Simulation summary

formula; symmetry; method; frequency of the lowest Γ-point optical mode (negative values denote imaginary frequencies) [1/cm]
Al7P2N3Sb2; R3m, #160; PET-MAD-S 1.6 (machine-learned potential); -43.86
InRh3; Pm-3m, #221; SG4; 128.5